Calculated properties

one Y interstitial in FSG (SiOF) with 7% F, ensemble mean over amorphous models, lowest-energy site in each; r2SCAN+rVV10 on r2SCAN geometries (remark: not checked against measurements; the glass is a bond-switching model); transition level ε(+3/+1) measured from the VBM 2.16 eV
an extra W atom in amorphous Ta3N5, mean over cells' lowest sites; HSE06 on r2SCAN geometries (remark: not checked against measurements; a learned potential made the glass; charge or spin leaves the guest in some cells; an electronic state is unsure); transition level ε(+4/+2) measured from the VBM 1.70 eV
zinc-blende Ge0.5Si0.5, point defect Ca_Ge; HSE06 (remark: not converged with the cell's size; a charge may not be stable); transition level ε(+1/0) measured from the VBM 0.18 eV; donor ionization energy (+1/0) 0.91 eV
zircon (O4SiZr), point defect W_i; G₀W₀@r2SCAN + r2SCAN relaxation energies (remark: a lower state may be missing; spin-orbit coupling matters here, and is left out; less sure for a partly filled d or f shell; an unsure finite-size correction; a charge may not be stable; the host's gap may be too narrow; not converged with the cell's size; not checked against measurements); transition level ε(+5/+4) measured from the VBM 2.73 eV
c-Si, (Te_Si + Te_Si) complex, lowest-energy configuration for each charge state; DD-r2SCAN; transition level ε(+2/+1) measured from the VBM 0.72 eV; pressure coefficient of the (+2/+1) charge transition level with respect to the valence band edge -10 meV/GPa; pressure coefficient of E_C − ε(+2/+1) -7 meV/GPa
tetragonal GeO2, point defect Hg_Ge, total magnetic moment 1 μB for q = -1 and 0 μB for q = -2; r2SCAN (remark: this method missed its lab check); transition level ε(-1/-2) measured from the VBM 1.76 eV; transition level ε(-1/-2) measured down from the CBM 0.74 eV
Li adatom on freestanding monolayer 1T-HfS2; rev-vdW-DF2 (remark: a shallow level, mostly set by the cell's size; depends on the cell's size; such values missed their lab check); transition level ε(+1/0) measured from the VBM 1.00 eV; donor ionization energy (+1/0) 0.22 eV; (+1/0) charge transition level relative to the vacuum level -5.51 eV
an extra Al atom in amorphous La2Hf2O7, mean over cells' lowest sites; HSE06 on r2SCAN geometries (remark: not checked against measurements; a learned potential made the glass; charge or spin leaves the guest in some cells; a charge between them is left out, as it didn't stay on the guest); transition level ε(+3/+1) measured from the VBM 4.26 eV
adsorbed Cl atom on an isolated MoS2 monolayer (2H polytype) with both in-plane lattice constants expanded by 4%; r2SCAN+rVV10 + SOC (remark: such values missed their lab check); transition level ε(+1/0) measured from the VBM 0.12 eV; donor ionization energy (+1/0) 0.75 eV; (+1/0) charge transition level relative to the vacuum level -5.78 eV; acceptor ionization energy (0/-1) 0.87 eV; transition level ε(0/-1) measured down from the CBM 0.01 eV; (0/-1) charge transition level relative to the vacuum level -5.03 eV
O-site N in amorphous Ga-Zn mixed oxide ([Ga]:[Zn] = 1:1), O site, d(Ga–O) = 1.85, 1.86, 1.87 Å in the defect-free cell; r2SCAN (remark: a learned potential made the glass; not checked against measurements, and a related check on crystals missed; one site in one model); transition level ε(+1/-1) measured from the VBM 0.78 eV
ordered Ga0.125Al0.875N (No. 8), Bi dopant on an Al site, ordered alloy, Wyckoff position 4b, coordinated by 4 N at an average distance of 1.89 Å; r2SCAN with HSE06 band edges (remark: spin-orbit coupling matters here, and is left out; the host's gap may be too narrow); transition level ε(+2/+1) measured from the VBM 1.76 eV; transition level ε(+2/+1) measured down from the CBM 3.47 eV; transition level ε(+1/0) measured from the VBM 2.58 eV; donor ionization energy (+1/0) 2.64 eV; acceptor ionization energy (0/-1) 4.84 eV; transition level ε(0/-1) measured down from the CBM 0.39 eV
densified a-SiO2 with one extra Mo atom, ensemble mean over amorphous models, lowest-energy site in each; HSE06 on r2SCAN geometries (remark: not checked against measurements; the glass is a bond-switching model); transition level ε(+3/+2) measured from the VBM 2.02 eV; transition level ε(+2/+1) measured from the VBM 3.59 eV; transition level ε(+1/0) measured from the VBM 4.50 eV
beta-N4Si3, (C_Si + B_Si) complex, total spin moment of 1 μB in the 0 charge state and 0 μB in the -1 charge state, with a metastable structure in the 0 charge state; HISS (remark: the pair isn't bound at some charges; this method missed its lab check); acceptor ionization energy (0/-1) 1.26 eV; transition level ε(0/-1) measured down from the CBM 5.37 eV
Ga3AlP4 (P-43m), interstitial Au, an ordered alloy; DD-RSH-CAM (remark: a lower state may be missing; spin-orbit coupling matters here, and is left out; less sure for a partly filled d or f shell; this method missed its lab check); transition level ε(+1/-1) measured from the VBM 1.67 eV; transition level ε(+1/-1) measured down from the CBM 0.71 eV
GaInO4Zn (P2/m), (Sn_Ga + N_O) complex, cation-ordered structure, O site coordinated by 2 Ga + 2 Zn, average distance 2.03 Å, total magnetic moment 1 μB for q = +1 and 0 μB for q = 0, metastable configuration for q = 0; DD-r2SCAN; transition level ε(+1/0) measured from the VBM 2.06 eV; donor ionization energy (+1/0) 2.02 eV
Al7BN8 (Cm), point defect Co_i, alloy with ordered site occupancies; r2SCAN with HSE06 band edges (remark: a lower state may be missing; less sure for a partly filled d or f shell; the host's gap may be too narrow); transition level ε(+1/0) measured from the VBM 2.59 eV; donor ionization energy (+1/0) 2.50 eV; acceptor ionization energy (0/-1) 4.20 eV; transition level ε(0/-1) measured down from the CBM 0.89 eV
Si2N2O (Cmc21), Al on Si's site next to N on O's site, in its lowest form at each charge; DD-r2SCAN (remark: the pair may not be bound; not checked against measurements); acceptor ionization energy (0/-1) 2.36 eV; pressure coefficient of the (0/-1) charge transition level with respect to the valence band edge 6 meV/GPa; pressure coefficient of E_C − ε(0/-1) 57 meV/GPa
ordered Mg0.25Zn0.75Se (P-43m), point defect Ge_Se, alloy with ordered site occupancies; r2SCAN with HSE06 band edges (remark: the host's gap may be too narrow); transition level ε(+1/0) measured from the VBM 0.76 eV; donor ionization energy (+1/0) 1.88 eV; acceptor ionization energy (0/-1) 1.49 eV; transition level ε(0/-1) measured down from the CBM 1.15 eV
alpha-Al2O3 (R-3c), point defect C_O; G₀W₀@r2SCAN + r2SCAN relaxation energies (remark: an unsure finite-size correction; the carriers may be the host's own; a charge may not be stable; the host's gap may be too narrow; not converged with the cell's size; not checked against measurements); transition level ε(+5/+4) measured from the VBM 1.10 eV
interstitial Sn atom in a-SiO2 with an OH:Si ratio of 1:6, ensemble mean over amorphous models, lowest-energy site in each; r2SCAN+rVV10 on r2SCAN geometries (remark: not checked against measurements; the glass is a bond-switching model); transition level ε(+2/0) measured from the VBM 2.59 eV
CN4Si2 (Aea2), point defect P_i; G₀W₀@r2SCAN + r2SCAN relaxation energies (remark: a lower state may be missing; an unsure finite-size correction; the carriers may be the host's own; a charge may not be stable; the host's gap may be too narrow; not converged with the cell's size; not checked against measurements); transition level ε(-2/-3) measured from the VBM 5.54 eV
cubic AsB, point defect Au_i; HSE06 (remark: a lower state may be missing; not converged with the cell's size; spin-orbit coupling matters here, and is left out; less sure for a partly filled d or f shell; a charge may not be stable; this method missed its lab check); acceptor ionization energy (0/-1) 1.42 eV; transition level ε(0/-1) measured down from the CBM 0.41 eV
periclase (MgO), point defect C_O, total magnetic moment 1 μB for q = -1 and 0 μB for q = -2; r2SCAN (remark: this method missed its lab check); transition level ε(-1/-2) measured from the VBM 4.23 eV; transition level ε(-1/-2) measured down from the CBM 1.46 eV
baddeleyite-type HfO2, (In_Hf + In_Hf) complex, lowest-energy configuration for each charge state; DD-r2SCAN (remark: the pair may not be bound; its two charges lie on unlike sites or axes; not checked against measurements); transition level ε(0/-2) measured from the VBM 1.65 eV; pressure coefficient of the (0/-2) charge transition level with respect to the valence band edge 8 meV/GPa; pressure coefficient of E_C − ε(0/-2) 0 meV/GPa
extra rhodium atom in a low-density model of amorphous SiO2, ensemble mean over amorphous models, lowest-energy site in each; DD-PBE0 on r2SCAN geometries (remark: not checked against measurements; the glass is a bond-switching model); transition level ε(+2/+1) measured from the VBM 3.18 eV; transition level ε(+1/0) measured from the VBM 7.07 eV; acceptor ionization energy (0/-1) 8.25 eV
rhombohedral Bi2Te3 (R-3m), point defect Sb_Te, 6c site, 3 Bi and 2 Te neighbors at an average distance of 3.36 Å; HSE06 (remark: spin-orbit coupling matters here, and is left out; a charge may not be stable; this method missed its lab check); transition level ε(+1/-1) measured from the VBM 0.11 eV; transition level ε(+1/-1) measured down from the CBM 0.75 eV
4H-SiC (P63mc), P on Si's site next to a vacancy of Si, on the hexagonal site of Si and the quasi-cubic site of Si, net spin 3 μB at charge 0 and 2 μB at charge -1, in a metastable form at charge 0; r2SCAN (remark: this method missed its lab check); acceptor ionization energy (0/-1) 1.32 eV; transition level ε(0/-1) measured down from the CBM 1.29 eV
ordered In0.75Al0.25As (P-43m), vanadium substitutional on Al, alloy with ordered site occupancies; r2SCAN+rVV10 with HSE06 band edges (remark: spin-orbit coupling matters here, and is left out; less sure for a partly filled d or f shell; a charge may not be stable; this method missed its lab check); transition level ε(+1/0) measured from the VBM 0.02 eV; donor ionization energy (+1/0) 1.02 eV
zinc-blende SZn, point defect V_Zn, total magnetic moment 1 μB for q = +1 and 0 μB for q = 0; HSE06; transition level ε(+1/0) measured from the VBM 0.16 eV; donor ionization energy (+1/0) 3.22 eV
cubic TeZn, point defect Cu_Zn, total magnetic moment 1 μB for q = 0 and 0 μB for q = -1; DD-r2SCAN; acceptor ionization energy (0/-1) 0.35 eV; transition level ε(0/-1) measured down from the CBM 2.15 eV [expt.: TeZn (F-43m): defect level above the valence band = 148 meV (for Cu, acceptor), defect level above the valence band = 0.15 eV (for Cu, acceptor, Zn site)]
wurtzite AlN, (V_N + Si_Al) complex, total magnetic moment 0 μB for q = -2 and 1 μB for q = -3; DD-r2SCAN (remark: one charge is never the lowest (negative U)); transition level ε(-2/-3) measured from the VBM 5.48 eV; transition level ε(-2/-3) measured down from the CBM 1.17 eV
orthorhombic perovskite O3PbZr (Pbam), point defect Fe_Pb, at the 4g position with 4 O nearest neighbors at 2.50 Å on average; HSE06 (remark: less sure for a partly filled d or f shell; a charge may not be stable; the host's gap is unsure; this method missed its lab check); transition level ε(-1/-3) measured from the VBM 3.64 eV; transition level ε(-1/-3) measured down from the CBM 0.28 eV